crystal	space group	system	theory	remark	result	experimental value
Mn<sub>2</sub>Fr<sub>9</sub>O<sub>2</sub>F<sub>9</sub>	Imm2, #44	-	r²SCAN+U	-	net magnetic moment μ 0.00 μB per atom	-
InCuLa<sub>2</sub>Se<sub>3</sub>S<sub>2</sub>	Cmc2<sub>1</sub>, #36	-	r²SCAN+rVV10	-	ρ<sub>calc</sub> 6.11 g/cm^3; cohesive energy of the solid 4.88 eV atom⁻¹	-
Zr<sub>3</sub>YGdN<sub>5</sub>	R3m, #160	-	r²SCAN	the magnetic order is undecided	maximum magnetic moment on an individual atom 6.90 μB; magnetization 0.63 T; Fermi-level spin polarization magnitude 0.0 %; energy gain of the FM state over the most stable alternative spin configuration 2 meV per magnetic atom	-
ZnAg<sub>2</sub>SiS<sub>4</sub>	Pc, #7	-	r²SCAN	-	G-modulus 20 GPa; E 56 GPa	-
TiTcO4	I41md	-	a study of an altermagnet's splitting in HSE06 (with r²SCAN's k-mesh correction)	from a coarse k-mesh	mean AM spin splitting at the HSE06 level 0.160 eV	-
CoAgLiF<sub>6</sub>	C2/c, #15	-	r²SCAN	-	formation energy from the elements -2.13 eV atom⁻¹	-
VNbO<sub>4</sub>	P2<sub>1</sub>2<sub>1</sub>2<sub>1</sub>, #19	transition: Curie	r²SCAN+rVV10 fit to orders, Monte Carlo	-	Curie temperature from exchange parameters fitted to energies of magnetic configurations 203 K	-
RhLu<sub>3</sub>O<sub>6</sub>	R-3, #148	-	HSE06	-	computed bandgap 3.89 eV	-
Al<sub>4</sub>Ce<sub>3</sub>Si<sub>6</sub>	P-3m1, #164	-	r²SCAN	-	formation energy from the elements -0.49 eV atom⁻¹	-
Cs2MnF4	I4/mmm	-	HSE06	-	decrease in HSE06 E<sub>g</sub> on switching to the FM configuration 0.69 eV; HSE06 band gap in the ferromagnetic state 4.50 eV	-
BeSbF<sub>5</sub>	C2/m, #12	-	r²SCAN+rVV10	-	volume 16.2 Å3/atom	-
Co<sub>4</sub>BaCsAs<sub>4</sub>	Cmmm, #65	-	r²SCAN	-	ρ<sub>calc</sub> 6.49 g/cm^3; energy above the convex hull of competing phases 28 meV per atom; cohesive energy of the solid 3.78 eV atom⁻¹; density of states at the Fermi level 0.48 per eV per atom	-
MnMgSe<sub>2</sub>	P222<sub>1</sub>, #17	-	HSE06	-	computed bandgap 2.88 eV	-
YLiSF<sub>2</sub>	Cmcm, #63	-	r²SCAN	-	ρ<sub>calc</sub> 3.83 g/cm^3; energy above the convex hull of competing phases 46 meV per atom; cohesive energy of the solid 5.32 eV atom⁻¹	-
ε-tetramanganese nitride	-	-	r²SCAN	-	formation energy from the elements -0.31 eV atom⁻¹	formation enthalpy = -30.5 kcal/mol (ε, 298 K)
NbSCl3	C2/c	-	PBE+D3	-	volume 24.4 Å3/atom	-